Computed values

compound & space group & method & result \\
\hline
C11H11NO6 & P-1 & r2SCAN+rVV10 & electron density of states mass 12 m_e; effective density of conduction states at 300 K 1.1e+21 per cm³; distance to the next conduction band 0.01 eV; hole mass 3.6 m_e; hole density of states mass 9.0 m_e; effective density of valence states at 300 K 6.7e+20 per cm³ \\
PbMnCl5 & C2/c & r2SCAN+U+rVV10 & electron density of states mass 7.9 m_e; effective density of conduction states at 300 K 5.6e+20 per cm³; distance to the next conduction band of its spin 2.19 eV; hole mass 1.3 m_e; hole density of states mass 1.4 m_e; effective density of valence states at 300 K 4.4e+19 per cm³ \\
Mg2Cd2O3(OH)2 & P-3m1 & r2SCAN+rVV10 & electron density of states mass 0.39 m_e; effective density of conduction states at 300 K 6e+18 per cm³; distance to the next conduction band 2.03 eV; hole mass 3.0 m_e; hole density of states mass 5.8 m_e; effective density of valence states at 300 K 3.5e+20 per cm³ \\
CsCeMnSe3 & Cmcm & r2SCAN+rVV10 & electron density of states mass 7.8 m_e; effective density of conduction states at 300 K 5.5e+20 per cm³; distance to the next conduction band of its spin 0.01 eV; hole density of states mass 27 m_e; effective density of valence states at 300 K 3.5e+21 per cm³; distance to the next valence band of its spin 0.00 eV \\
C4H9N7 & P2_1/m & r2SCAN+rVV10 & electron density of states mass 5.4 m_e; effective density of conduction states at 300 K 3.2e+20 per cm³; distance to the next conduction band 0.00 eV; hole mass 10 m_e; hole density of states mass 11 m_e; effective density of valence states at 300 K 9.6e+20 per cm³ \\
SrGdCuTe2S & Cmcm & r2SCAN+rVV10 & electron density of states mass 0.55 m_e; effective density of conduction states at 300 K 1e+19 per cm³; distance to the next conduction band of its spin 0.59 eV; hole mass 0.45 m_e; hole density of states mass 0.96 m_e; effective density of valence states at 300 K 2.4e+19 per cm³ \\
Sr2(CN2)ICl & Cm & DFT (r2SCAN) & electron density of states mass 0.47 m_e; effective density of conduction states at 300 K 8.2e+18 per cm³; distance to the next conduction band 0.45 eV; hole mass 2.9 m_e; hole density of states mass 3.5 m_e; effective density of valence states at 300 K 1.6e+20 per cm³ \\
La3Os2O10 & C2/m & DFT (r2SCAN) & electron density of states mass 12 m_e; effective density of conduction states at 300 K 1e+21 per cm³; distance to the next conduction band of its spin 0.05 eV; hole mass 7.5 m_e; hole density of states mass 6.7 m_e; effective density of valence states at 300 K 4.3e+20 per cm³ \\
AuScS2 & C2/c & DFT (r2SCAN) & electron density of states mass 1.0 m_e; effective density of conduction states at 300 K 2.7e+19 per cm³; distance to the next conduction band 0.53 eV; hole mass 0.70 m_e; hole density of states mass 1.2 m_e; effective density of valence states at 300 K 3.4e+19 per cm³ \\
C7H4N3OTl & P2_1/c & r2SCAN+rVV10 & electron density of states mass 4.9 m_e; effective density of conduction states at 300 K 2.7e+20 per cm³; distance to the next conduction band 0.00 eV; hole mass 4.8 m_e; hole density of states mass 5.8 m_e; effective density of valence states at 300 K 3.5e+20 per cm³ \\
Ca5MgS6 & C2/m & DFT (r2SCAN) & electron density of states mass 1.1 m_e; effective density of conduction states at 300 K 2.8e+19 per cm³; distance to the next conduction band 0.63 eV; hole mass 0.97 m_e; hole density of states mass 1.7 m_e; effective density of valence states at 300 K 5.3e+19 per cm³ \\
melilite-type Sr2CoGe2O7 & - & r2SCAN+U & electron density of states mass 0.43 m_e; effective density of conduction states at 300 K 7.1e+18 per cm³; distance to the next conduction band of its spin 1.51 eV; hole mass 26 m_e; hole density of states mass 15 m_e; effective density of valence states at 300 K 1.5e+21 per cm³ \\